According to PET-MAD-S 1.6 (machine-learned potential), SrNiCl6 [#166] has a GH of 9.55 GPa, a polycrystalline Young's modulus (Hill) of 24.63 GPa, a single-crystal elastic constant C11 of 17.23 GPa, a single-crystal elastic constant C12 of 12.00 GPa, a single-crystal elastic constant C13 of 23.96 GPa and a single-crystal elastic constant C33 of 82.48 GPa.
At the PET-OMAD-S (machine-learned potential) level, Pb2SSe [C2/m] (-3% biaxial strain in the (001) plane) shows a strain energy of 12.38 meV/atom and a mean in-plane stress σ∥ (positive = tensile) of -2.512 GPa.
At the DFT-LDA level, CsInBr2 [#166] shows an enthalpy of formation of -1.46 eV atom⁻¹.
At the r2SCAN+D3(BJ)-ATM+SOC level, Zr3PdZn2 [P4mm] shows an average DOS within approximately ±0.2 eV of the Fermi level of 0.673 states/eV per atom.
At the EAM (force field) level, TaNi5 [#65] ((001) biaxial strain, ε = -2.25%) shows a mean atomic volume of 11.3 Å3/atom.
According to r2SCAN meta-GGA, Co2AlSi2 [P-3m1] has a mean atomic volume of 12.0 Å3/atom.
At the DFT (PBEsol) level, K2LiAlH6 [Fm-3m] (+1.6% biaxial strain in the (001) plane, other dimensions held) shows a lowest zone-center optical phonon frequency (negative if imaginary) of 144.0 1/cm, a relative permittivity εr (electronic contribution, averaged over directions) of 3.640, a polarization-averaged long-wavelength refractive index of 1.908 and a linear birefringence (e-ray index minus o-ray index) of -0.010.
At the r2SCAN-L level, NbPtIr4 [#216] shows an average DOS within approximately ±0.2 eV of the Fermi level of 1.237 states/eV per atom.
At the r2SCAN meta-GGA level, LaScCu2O2Te2 [P4mm] (remark: doubtful) shows a lowest zone-center optical phonon frequency (negative if imaginary) of 33.13 1/cm.
According to HISS, Pt2CuAl [Fm-3m] has a theoretical VBM–CBM gap of 0.00 eV.
According to r2SCAN meta-GGA, K3SbS2Se2 [#42] has an enthalpy of formation of -1.06 eV atom⁻¹.
According to rVV10, TaWMo2S8 [#156] ((0001) plane strained biaxially by +1.5%, remaining dimensions unchanged) (remark: without LO-TO splitting) has a highest Γ-point phonon frequency of 426 1/cm.